Simulation summary

interstitial O near the interface of amorphous HfO2 on amorphous Al2O3, 0.1 Å into the amorphous Al2O3 from interface 2, bonded to 1 Al + 2 Hf + 1 O at charge 0, bonded to 1 Al + 2 Hf at charge -2 by r2SCAN meta-GGA (remark: one site in one model; not converged with the cell's size; the same calculation in HSE06 missed its lab check) -> effective electron correlation energy, U_eff, of the defect in charge state -1 -0.15 eV
hydroxylated α-Al2O3(1-102), with 4.1 terminal OH and 4.1 bridging OH per nm², surface Al atom (bonded to 5 O, and to O of the adsorbate; 1.6 Å below the adsorbate-free surface's top heavy atom) beside intact adsorbed EtOH, coverage 0.82 per nm² by r2SCAN ΔSCF on r2SCAN+rVV10 geometries -> Al 2p3/2 binding energy shift relative to the substrate peak 0.26 eV, Al 2p3/2 XPS shift due to initial-state effects, measured from the substrate's own peak 0.09 eV, final-state component of the Al 2p3/2 CLS (referenced to the substrate line) 0.17 eV
acid hydrolysis of the Si-O bond in Si(OH)3-OH by aqueous H3O⁺, without additional explicit water molecules, etchant 1 mol L⁻¹, associative route by B3LYP-D4/C-PCM (remark: this method missed its lab check; with so few waters the barrier may be far off) -> Gibbs free energy at 25 °C of the upper point relative to the lower point (points taken from the ωB97M-V barrier) 52.6 kJ mol⁻¹
second intermediate of the SiF3–NHSi(NH2)3 cluster (modelling silicon nitride) during aqueous cleavage of its Si–N bond by F⁻, 3 further explicit waters, etchant at 1 mol/L, associative path; at this point: adduct by B3LYP-D4/C-PCM -> Si-N bond distance (bond to the leaving group) 1.815 Å, Si–O bond distance (new bond) 2.005 Å, angle between the newly formed bond and the leaving-group bond 89 deg
corundum-type Ga2O3, substitutional lanthanum impurity at the gallium site (LaGa), neutral, La relaxed off-center, directionally averaged by PBEsol (partly with r2SCAN force constants) + T-matrix and Boltzmann transport (remark: the same calculation in r2SCAN missed its lab check; the change in the bonds probably reaches beyond the atoms calculated) -> phononic thermal conductivity at 300 K with 1 × 10¹⁷ defects per cubic centimeter 15.2 W/m-K, lattice thermal conductivity at 300 K for a defect concentration of 1 × 10¹⁸ cm⁻³ 15.2 W/m-K, phononic thermal conductivity at 300 K with 1 × 10¹⁹ defects per cubic centimetre 14.8 W/m-K, kph (300 K, defect conc. 1e20 cm⁻³) 12.6 W/m-K, phononic thermal conductivity at 300 K with 1 × 10²¹ defects per cubic centimetre 7.60 W/m-K
amorphous gallium zinc oxide with an atomic Ga:Zn ratio of 1:2, O atom (bonded to 1 Ga and 3 Zn; 2.91 Å from the defect) at an O vacancy with one H 2.1 Å away (charge +1; as H on metal; the missing O was bonded to 3 Ga; the metals nearest to the vacant site are Ga at 1.9 Å, Ga at 2.2 Å, Ga at 2.4 Å, Zn at 2.6 Å and Zn at 2.7 Å) by LAK on r2SCAN geometries (remark: such values missed their lab check; a learned potential made the glass) -> C_Q(¹⁷O) -2.92 MHz
reactant complex of the gas-phase protolysis MoH2Cp2 + CH3CH(CH3)OH → MoH(CH3CH(CH3)O)Cp2 + H2, spin singlet by ωB97X-D3(BJ) -> S − ΣS(free reactants) at 298 K, 1 bar -167.9 J/(mol K), Hirshfeld charge of the first reactant fragment 0.05 e
the reaction Al(CH3)3* → Al(CH3)2* + CH3* on Al-terminated Al3Ti(110) precovered with 3.6 N(CH3)2 per nm², 1.4 nm² cell by rev-vdW-DF2 (remark: this method missed its lab check on clean surfaces' barriers; the layer rearranges into a higher form than its reference, and a lower one may exist; the barrier may be far too high, as the top wasn't joined to the reactant; no saddle, as the path falls straight to the products; further bonds break past the saddle) -> highest energy on the proposed pathway, relative to the vapor-phase reactant 0.49 eV
monoclinic HfO2 (P21/c, #14), defect pair of a substitutional lutetium impurity at the hafnium site and the copper interstitial (Lu(Hf)–Cu(i)), charge +1, spin 1/2, about C1 symmetry, nucleus: Hf with 7 O at 2.05 to 2.24 Å and 1 Cu at 2.55 Å, 2.55 Å from the atom with the most spin by r2SCAN on HSE06 geometries -> spin-up minus spin-down electron count in the atom's Voronoi cell -0.006 electrons
wurtzite AlN, defect pair of a substitutional zirconium impurity at the aluminum site and an aluminum vacancy (ZrAl–VAl), charge -1, spin 1/2, about C1 symmetry, nucleus: Al with 4 N at 1.87 to 1.89 Å, 1.87 Å from the atom with the most spin by HSE06 hybrid DFT (remark: the sign means little, as η is near 1) -> aluminum-27 nuclear quadrupole coupling eQV_zz/h -3.24 MHz, asymmetry parameter of the electric-field-gradient (EFG) tensor 0.95
the reaction SiH3Cl* → SiH3* + Cl* on Si-terminated tetragonal WSi2(112) precovered with 6.4 Br per nm², 1.24 nm² cell by harmonic transition-state theory on rev-vdW-DF2 (remark: this method missed its lab check on clean surfaces' barriers; the surface itself rearranges; the layer has a lower arrangement that the search missed; the layer rearranges into a higher form than its reference, and a lower one may exist) -> 200 °C forward rate constant, log10(k/s⁻¹) -6.3, 300 °C forward rate constant, log10(k/s⁻¹) -3.2, 400 °C forward rate constant, log10(k/s⁻¹) -1.0
one Sr atom on free-standing monolayer 1H-NbS2 with one S vacancy in the upper face by r2SCAN+rVV10 on rev-vdW-DF2 geometries (remark: this method missed its lab check; noisy, as this method makes the sheet falsely magnetic) -> transition-state energy relative to the isolated atom, for passage through the sheet 0.29 eV, energy of the penetration transition state referenced to the adatom on the pristine sheet 5.61 eV